First-principles data

DFT (PBEsol) predicts that a Mg substitutional on Al (site 2 of 4) in kyanite (Al<sub>2</sub>SiO<sub>5</sub>) (site fraction 1/8) (remark: doubtful) has a net spin moment of the cell of 0.445 μB and a largest spin moment on one atom of 0.050 μB.
MS-B86bl gives W substituting for Si in hexagonal diamond Si (space group P63/mmc) (1 in 36) a net spin moment of the cell of 2 μB and a largest spin moment on one atom of 1.258 μB.
r2SCAN meta-GGA gives a Pt substitutional on Ag in cubic AgCoMo<sub>6</sub> (space group No. 200) (site fraction 1/4) (remark: doubtful) a net spin moment of the cell of 10.13 μB.
r2SCAN+rVV10 predicts that a neutral S vacancy (site 3 of 7) in monoclinic TiHf<sub>3</sub>S<sub>7</sub>Se (space group No. 8) (cell size N<sub>atoms</sub> = 36) has a net spin moment of the cell of 2 μB and a largest spin moment on one atom of 0.591 μB.
HSE06 hybrid DFT gives a neutral Sr vacancy in orthorhombic Pb<sub>3</sub>SrTe<sub>4</sub> (space group No. 65) (cell size N<sub>atoms</sub> = 32) (remark: doubtful) a net spin moment of the cell of 0.490 μB and a largest spin moment on one atom of 0.120 μB.
r2SCAN+rVV10 gives an As substitutional on Te in orthorhombic Mn<sub>3</sub>Cs<sub>2</sub>Te<sub>4</sub> (space group No. 72) (site fraction 1/16) (remark: not the ground state) a net spin moment of the cell of 59 μB and a largest spin moment on one atom of 4.574 μB.
DFT (PBEsol) predicts that a neutral Zr vacancy in tetragonal ZrRa<sub>2</sub>O<sub>4</sub> (space group No. 139) (cell size N<sub>atoms</sub> = 35) has a net spin moment of the cell of 4 μB and a largest spin moment on one atom of 0.577 μB.
r2SCAN+rVV10 predicts that an In substitutional on Mo in rhombohedral MoV<sub>2</sub>CrO<sub>6</sub> (space group No. 146) (site fraction 1/4) (remark: not the ground state; doubtful) has a net spin moment of the cell of 19 μB and a largest spin moment on one atom of 2.496 μB.
DFT (PBEsol) gives a Sn substitutional on Zn in stannite ZnCu<sub>2</sub>SiTe<sub>4</sub> (space group No. 121) (site fraction 1/4) (remark: doubtful) a net spin moment of the cell of 0.211 μB and a largest spin moment on one atom of 0.030 μB.
HISS predicts that a Fe substitutional on Ru in hexagonal RuI<sub>3</sub> (space group No. 193) (site fraction 1/6) has a net spin moment of the cell of 6 μB and a largest spin moment on one atom of 3.975 μB.
r2SCAN meta-GGA predicts that a Ti substitutional on Y in double perovskite YBa<sub>2</sub>SbO<sub>6</sub> (space group No. 225) (site fraction 1/4) has a net spin moment of the cell of 1 μB and a largest spin moment on one atom of 0.799 μB.
r2SCAN+rVV10 predicts that a Ga substitutional on Mn in rhombohedral In<sub>2</sub>MnGeO<sub>6</sub> (space group No. 146) (site fraction 1/4) (remark: doubtful: the moment doesn't fit the electron count, so bands are partly filled on this k-mesh) has a net spin moment of the cell of 15 μB and a largest spin moment on one atom of 4.278 μB.
HSE06 hybrid DFT gives a neutral native Ac interstitial in monoclinic MnAcOTe<sub>2</sub> (space group No. 12) (cell size N<sub>atoms</sub> = 30) (remark: not the ground state) a net spin moment of the cell of 27 μB and a largest spin moment on one atom of 4.459 μB.
r2SCAN meta-GGA gives a neutral Ba vacancy (site 2 of 2) in tetragonal SnFe<sub>2</sub>Ba<sub>3</sub>O<sub>9</sub> (space group No. 123) (cell size N<sub>atoms</sub> = 30) (remark: doubtful) a net spin moment of the cell of 15.88 μB.
DD-RSH-CAM predicts that a Cd substitutional on In in rhombohedral CrInSr<sub>3</sub>O<sub>6</sub> (space group No. 167) (site fraction 1/4) (remark: not the ground state) has a net spin moment of the cell of 11 μB.
Hartree-Fock gives monoclinic CoLi<sub>17</sub>O<sub>18</sub> (space group No. 5) (middle dopant–dopant configuration) a net spin moment of the cell of 8 μB and a largest spin moment on one atom of 2.813 μB.
r2SCAN meta-GGA gives a neutral O interstitial in PbFe2HfO6 (space group Amm2) (30-atom cell) (remark: not the ground state) a net spin moment of the cell of 30 μB and a largest spin moment on one atom of 4.053 μB.
r2SCAN meta-GGA gives a Na substitutional on Ge in tetragonal GeS<sub>2</sub> (space group No. 122) (site fraction 1/10) a net spin moment of the cell of 0.999 μB and a largest spin moment on one atom of 0.331 μB.
DFT (PBEsol) gives a Sn substitutional on P in tetragonal Cd<sub>2</sub>GeSiP<sub>4</sub> (space group No. 82) (site fraction 1/20) (remark: doubtful: the moment doesn't fit the electron count, so bands are partly filled on this k-mesh) a net spin moment of the cell of 0.749 μB and a largest spin moment on one atom of 0.113 μB.
r2SCAN meta-GGA gives a Zn substitutional on Ni in rhombohedral NiBa<sub>3</sub>O<sub>4</sub> (space group No. 167) (site fraction 1/4) a net spin moment of the cell of 6 μB and a largest spin moment on one atom of 1.394 μB.
BEEF-vdW gives a neutral F vacancy in rhombohedral OsKF<sub>6</sub> (space group No. 148) (cell size N<sub>atoms</sub> = 24) a net spin moment of the cell of 8.001 μB and a largest spin moment on one atom of 2.206 μB.
DFT (PBEsol) gives a Se substitutional on I (site 2 of 4) in monoclinic CdI<sub>3</sub> (space group No. 5) (site fraction 1/36) a net spin moment of the cell of 1 μB and a largest spin moment on one atom of 0.504 μB.
DFT (PBEsol) predicts that a neutral N vacancy (site 4 of 5) in monoclinic Al<sub>5</sub>GaN<sub>5</sub>P (space group No. 8) (cell size N<sub>atoms</sub> = 36) has a net spin moment of the cell of 0.924 μB and a largest spin moment on one atom of 0.046 μB.
DFT (PBEsol) gives neutral H in an interstitial position in tetragonal NaCsSe (space group No. 129) (cell size N<sub>atoms</sub> = 24) a net spin moment of the cell of 1 μB and a largest spin moment on one atom of 0.258 μB.